pair of neutral Re and Hg atoms in vacuum, energies in the center-of-mass system, collision at zero impact parameter, lowest state found | scalar-relativistic Hartree-Fock (remark: not checked against measurements) | closest-approach distance at 300 eV 1.025 Å | closest-approach distance at 1000 eV 0.782 Å | closest-approach distance at 3000 eV 0.590 Å
tetragonal (P42/nmc) ZrO2 with Y on 6.25% of the cation sites and compensating vacancies on 1.56% of the O sites, clamped to the polar phase's (111) plane at +1% biaxial strain, in its own lowest orientation, one quasi-random Zr30Y2O63 cell | PBEsol (remark: the same calculation in r2SCAN+rVV10 missed its lab check) | energy referenced to the polar Pca21 film -1.0 meV per formula unit
the gas-phase oxidative addition MoCp2 + SiH2Cl2 → Mo(SiH2Cl)Cp2Cl | transition-state theory with Eckart tunneling on r²SCAN-D4//ωB97X-D3(BJ) (remark: the same calculation in ωB97M-V missed its lab check on rates; needs a change of spin, so may be far slower; overstated, as the saddle lies below the reactants; may be far slower at low pressure) | log₁₀ k$_{∞}$ at 100 °C (triplet PES, k$_{∞}$ in cm³ molec⁻¹ s⁻¹) -13.6 | log₁₀ k$_{∞}$ at 200 °C (triplet PES, k$_{∞}$ in cm³ molec⁻¹ s⁻¹) -13.9 | log₁₀ k$_{∞}$ at 300 °C (triplet PES, k$_{∞}$ in cm³ molec⁻¹ s⁻¹) -14.1 | log₁₀ k$_{∞}$ at 400 °C (triplet PES, k$_{∞}$ in cm³ molec⁻¹ s⁻¹) -14.2
pair of neutral Ne and Hf atoms in vacuum, lowest electronic state found, interaction energy divided by the bare nuclear Coulomb repulsion | scalar-relativistic r²SCAN (remark: not checked against measurements; lacks spin-orbit coupling, which matters here) | Coulomb screening factor for atoms 1.4 Å apart 0.00176 | Coulomb screening factor for atoms 1.5 Å apart 0.00122 | Coulomb screening factor for atoms 1.6 Å apart 0.000856 | Coulomb screening factor for atoms 1.8 Å apart 0.000421 | Coulomb screening factor for atoms 2 Å apart 0.000221 | Coulomb screening factor for atoms 2.2 Å apart 0.000133
single Pb atom on suspended single-layer 1H-MoS$_{2}$ with one V_S in the top face, adsorption from the upper side, relaxed | r²SCAN+rVV10 (remark: this method missed its lab check) | atom height above the monolayer mid-plane 2.44 Å
aqueous reaction H2O + Si(OH)3(OSiF(OSi(OH)3)2) → Si(OH)4 + Si(OH)3(OSiF(OH)(OSi(OH)3)), un-ionized molecules at 1 M in pure water, without explicit solvation | r²SCAN-D4/SMD//B3LYP-D4 (remark: checked against only a few measurements) | G(products) − G(reactants) at 25 °C 10.0 kJ/mol
the reaction CHCHCH(O)CHCCC* + O* → CCHCH(O)CHCCC* + OH* on Ru(10-11) | harmonic transition-state theory on RPBE//rev-vdW-DF2 (remark: a much lower path may exist) | log10 of the forward rate constant in s⁻¹ at 200 °C, per site at unit coverages -2.4 | log10 of the forward rate constant in s⁻¹ at 300 °C, per site at unit coverages 0.4 | log10 of the forward rate constant in s⁻¹ at 400 °C, per site at unit coverages 2.3 | log10(k$_{rev}$/s⁻¹) at 300 °C, per site at unit coverages -0.7
aqueous cleavage of the Si-O bond of Si(OSi(OH)3)(OH)2-OSi(OH)3 (a cluster model of SiO2) by OH⁻, 1 M etchant, 3 more waters treated explicitly, associative channel | LC-ωPBE-D3(BJ)/SMD//B3LYP-D4 (remark: this method missed its lab check) | ΔG‡(25 °C, largest rise from reactants or any earlier minimum) 57.0 kJ/mol | log10 k (Eyring, per bond, k in s⁻¹, 25 °C, 1 M etchant) 2.8
the gas-phase dissociative electron attachment e⁻ + IrH(CO)4 → Ir(CO)4⁻ + H | ωB97M-V//ωB97X-D3(BJ) (remark: not checked against measurements; far from the other functionals) | thermochemical threshold at 0 K 0.41 eV
Br adsorbed on clean Al(110), coverage 8.9 nm⁻², reaction Br(g) → Br(surface), in-plane supercell area: 0.90 nm2 | RPBE//r²SCAN+rVV10 (remark: r2SCAN+rVV10 missed its lab check; a rebuilt layer, which a real surface needn't reach) | mean differential reaction energy over the range from zero to this coverage -2.70 eV
a Si vacancy near the interface of pseudomorphic Si0.75Ge0.25 on Si(001), 7.6 Å into the Si0.75Ge0.25 from interface 1, at a site bonded to 1 Ge + 3 Si | HSE06 (remark: one site in one model; one charge is only metastable; this method missed its lab check) | thermodynamic charge-state transition energy (+1/0) from the top of the silicon valence band 0.13 eV | distance of the (+1/0) trap level below E$_{C}$ of Si 1.00 eV
Ti substituting for Al at the Σ3 (112)[1-10] symmetric tilt grain boundary in CsCl-type IrAl, substituting on the most open Al site, one solute atom per 0.88 nm² | r2SCAN (remark: not checked against measurements) | segregation energy relative to a substitutional site in bulk IrAl (negative = favorable segregation) -0.29 eV
InP (F-43m) with Be on 6.25% of the In sites (1.2×10²¹ cm⁻³), periodic array of neutral dopants, at the undoped r2SCAN+rVV10 lattice, no spin-orbit coupling | r2SCAN (remark: the same calculation in HSE06 missed its lab check) | BM shift (undoped host, RBA, same hole density p) 0.519 eV | conductivity effective mass of the undoped host with the same number of holes in the rigid-band model 0.540 m₀ | bare plasma energy for the same number of holes in the rigid bands of the undoped host 1.77 eV
free-standing (001) slab of polar orthorhombic (Pca21) ZrO$_{2}$ with 2 cation layers, polar along c, added OH⁻/H⁺ ion pairs at 1 per 27 Å² cell, anion on the positive face and cation on the negative | r²SCAN+rVV10 (remark: not checked against measurements; it may have no barrier to the lower form; only metastable) | bulk-referenced out-of-plane strain between cation planes 1 and 2 (labeled from the face with positive bound polarization charge) -6.1 %
an isolated pair of neutral Si and W atoms, lowest electronic state found | scalar-relativistic r²SCAN | HOMO eigenvalue at an interatomic distance of 2 Å -5.02 eV | HOMO eigenvalue at an interatomic distance of 2.2 Å -4.82 eV
P4mm PbZr$_{0.5}$Ti$_{0.5}$O$_{3}$(001) ferroelectric capacitor with VO$_{2}$-terminated SrVO$_{3}$(001) top and bottom electrodes in short circuit, 17 cation planes thick, ending in PbO, ordered alloy, cubic perovskite SrVO3 strained to fit the film, abrupt single-domain model, at the interface that the polarization points away from | r²SCAN+rVV10 (remark: not checked against measurements) | interface distance d from the film's terminal cations to the electrode's first atomic layer 2.16 Å | buckling of the interfacial electrode plane 0.14 Å | Bader charge per unit area of the electrode half nearer the interface 0.34 e/nm² | average Bader charge of the film's outermost O atoms -1.10 e | maximum protrusion of film oxygen beyond the film's outermost cations 0.36 Å
a single Ru adatom on Mo(110) with Zn in a quarter of its top layer | transition-state theory on RPBE with r²SCAN+rVV10's prefactor (remark: not checked against measurements; the added element's arrangement is assumed) | k$_{hop}$ per path along the easiest direction (T = 25 °C) 1.5e-08 s⁻¹ | k$_{hop}$ per path along the easiest direction (T = 100 °C) 0.00016 s⁻¹ | k$_{hop}$ per path along the easiest direction (T = 250 °C) 6.3 s⁻¹ | k$_{hop}$ per path along the easiest direction (T = 400 °C) 2200 s⁻¹
a-SiO$_{2}$ (4.1 OH/nm²), benzoic acid adsorbed, 1.45 nm² periodic slab model | transition-state theory on rev-vdW-DF2//r²SCAN+rVV10 (remark: not checked against measurements; one patch of a glass that a learned potential made; the slab has a lower form) | Arrhenius activation energy for molecular desorption (250 °C) 1.26 eV | log10[k$_{des}$,mol (s⁻¹)] at 150 °C 4.2 | log10[k$_{des}$,mol (s⁻¹)] at 250 °C 7.1 | log10[k$_{des}$,mol (s⁻¹)] at 350 °C 9.0 | log10[k$_{des}$,mol (s⁻¹)] at 450 °C 10.4
amorphous In-Ga-Zn oxide (In:Ga:Zn = 1:3:2), Ga atom (bonded to 4 O at 1.78 to 1.94 Å), defect-free, quenched sample 2 | LAK on r²SCAN geometries (remark: such values missed their lab check; a learned potential made the glass) | ⁷¹Ga NMR quadrupolar coupling parameter C_Q -23.5 MHz
gas-phase formation of RhHF$_{5}$ and SiH$_{3}$SiH$_{2}$F from RhF$_{6}$ and Si$_{2}$H$_{6}$ via ligand exchange | PBE0-D3(BJ)//ωB97X-D3(BJ) (remark: not checked against measurements; a species has a lower, rearranged form) | heat of reaction ΔH at 298 K -166.8 kJ/mol
Sn substituting for Mo in free-standing monolayer 2H-MoSe$_{2}$ | HSE06 (remark: such values missed their lab check) | E(1+/0) - E$_{VBM}$ 0.35 eV | E$_{CBM}$ - E(1+/0) 1.63 eV | (+1/0) transition level referenced to vacuum -5.37 eV | E(0/1-) - E$_{VBM}$ 1.08 eV | E$_{CBM}$ - E(0/1-) 0.89 eV | (0/-1) transition level referenced to vacuum -4.64 eV
Si(100)-(2×1), with one F on each dimer atom, etch step (*Ge)2(*SiF)SiF + HF(g) → (*Ge)(*SiF)SiF2 + *GeH (HF breaking the Si-Ge back bond; Ge in place of two of the site's Si neighbours), 1.18 nm² cell | transition-state theory on HSE06-D3(BJ)//r²SCAN+rVV10 with a ωB97M-V cluster correction (remark: r2SCAN+rVV10 missed its lab check on barriers) | log10 reaction rate (s⁻¹ per free site, from gas, 1 Torr, 25 °C) -17.9 | log10 reaction rate (s⁻¹ per free site, from gas, 1 Torr, 250 °C) -9.0 | log10 reaction rate (s⁻¹ per free site, from gas, 1 Torr, 600 °C) -4.2 | log10 of the elementary-step rate constant in s⁻¹ from the adsorbed state at T = 25 °C -13.6 | log10 of the elementary-step rate constant in s⁻¹ from the adsorbed state at T = 250 °C -2.7 | log10 of the elementary-step rate constant in s⁻¹ from the adsorbed state at T = 600 °C 3.1
wurtzite-structure GaN with 8.33% of its cation sites occupied by B, (0001) layer, +1% biaxial strain, one quasi-random Ga$_{44}$B$_{4}$N$_{48}$ structure, lowest polarization-inversion path found with no constraint on the path, 48 formula units | HSE06 on r²SCAN+rVV10 geometries (remark: not checked against measurements) | ferroelectric switching barrier 105.2 meV per formula unit
β-phase Si$_{3}$N$_{4}$(0001) with surface group densities of 6.0 nm⁻² (NH$_{2}$) and 6.0 nm⁻² (NH), reaction N-Ta(NtBu)(NEt2)2* + NH3 → N-Ta(NtBu)(NH2)(NEt2)* + HNEt2 (co-reactant's ligand exchange; following N-H* + Ta(NtBu)(NEt2)3 → N-Ta(NtBu)(NEt2)2* + HNEt2; the grafted Ta is bonded to one NH of the surface), 1.50 nm² simulation cell | r²SCAN+rVV10 | change in activation energy on including ZPE, with the adsorbed state as the initial state -0.17 eV | ZPE correction to the transition state energy, referenced to the separated reactants -0.04 eV | ΔZPE_ads before reaction 0.13 eV | change in zero-point energy from the separated reactants to the separated products 0.05 eV
gas-phase dissociative ionization e⁻ + tBuSH → StBu + H⁺ + 2 e⁻, parent molecule: tert-butanethiol | B2GP-PLYP-D3(BJ)//ωB97X-D3(BJ) (remark: not checked against measurements) | thermochemical threshold at 0 K 17.20 eV
gas-phase ion-pair formation e⁻ + AlBr3(thf) → AlBr2(thf)⁺ + Br⁻ + e⁻, thf: tetrahydrofuran | B2GP-PLYP-D3(BJ)//ωB97X-D3(BJ) (remark: not checked against measurements) | thermochemical threshold at 0 K 6.89 eV
a-InGaZnO (In:Ga:Zn = 3:1:2), O atom (bonded to 2 In and 1 Ga; 3.96 Å from the defect) at an O vacancy holding one H (charge +1; as H on metal; the missing O was bonded to 2 In and 1 Ga; nearest metals Ga at 1.8 Å, In at 2.2 Å, In at 2.4 Å, Ga at 3.4 Å and Zn at 3.5 Å) | LAK on r²SCAN geometries (remark: such values missed their lab check; a learned potential made the glass; the sign means little, as η is near 1) | ¹⁷O quadrupole coupling C_Q (eQV_zz/h) -4.95 MHz
layered hexagonal GaN co-doped with 16.7 cat% Zn and 16.7 cat% Si, held flat, fully relaxed, single Ga$_{32}$Zn$_{8}$Si$_{8}$N$_{48}$ SQS | r²SCAN+rVV10 | effective number of nearest neighbors of N 3.4 | average bond length l$_{av}$ of N 1.906 Å
bare Cu(111) vs. methylated amorphous SiO$_{2}$ standing in for SiOCH, σ(Si-CH$_{3}$) = 2.8 nm⁻², σ(OH) = 1.4 nm⁻², initial uptake of bis(ethylcyclopentadienyl)ruthenium after the inhibitor pyridine (100 Pa; a layer with a one-molecule gap in each cell wherever it stays), P$_{prec}$ = 10 Pa | transition-state theory on rev-vdW-DF2//r²SCAN+rVV10 (no better than guessing on published processes) (remark: this method missed its lab check on sticking probabilities; first steps on ideal surfaces, not a film's selectivity; one patch of a glass that a learned potential made; the limits are for a further step that takes 1 s or no time; the slab may have a lower form; this approach missed its lab check on selectivity; uptake on Cu(111) is rough; uptake on SiOCH may be too high) | lower bound on log10(r$_{uptake}$ on Cu(111) / r$_{uptake}$ on SiOCH) at 150 °C 12.1 | lower bound on log10(r$_{uptake}$ on Cu(111) / r$_{uptake}$ on SiOCH) at 250 °C 11.2 | lower bound on log10(r$_{uptake}$ on Cu(111) / r$_{uptake}$ on SiOCH) at 350 °C 8.9 | upper bound of log_10(r_Cu(111)/r_SiOCH), r = uptake rate, at 150 °C 17.2 | upper bound of log_10(r_Cu(111)/r_SiOCH), r = uptake rate, at 250 °C 13.0 | upper bound of log_10(r_Cu(111)/r_SiOCH), r = uptake rate, at 350 °C 10.4
polar orthorhombic (Pca21) Hf0.5Zr0.5O2 with Ge on 6.25% of the cation sites, (001) film at +2% biaxial strain, one quasi-random Hf15Zr15Ge2O64 cell | r²SCAN+rVV10 | effective number of nearest neighbors of Ge 5.3 | average bond length l$_{av}$ of Ge 1.908 Å | effective number of nearest neighbors of Hf 6.2 | average bond length l$_{av}$ of Hf 2.120 Å | effective number of nearest neighbors of Zr 6.4 | average bond length l$_{av}$ of Zr 2.144 Å
Rh(acac)2* + H* → Rh(acac)* + Hacac* on Rh(111), Hacac: acetylacetone (enol), acac: acetylacetonate | RPBE//rev-vdW-DF2 (remark: this method puts whole depositions too far uphill) | ΔE$_{r}$ (each adsorbed species calculated separately) 0.31 eV
Mo(cyclo[CCHCHCHCH])Cp adsorbed on Si-terminated Mo3Si(110) | rev-vdW-DF2 (remark: this method missed its lab check) | formation energy with Mo(s), CH$_{4}$(g) and H$_{2}$(g) as reference states 9.73 eV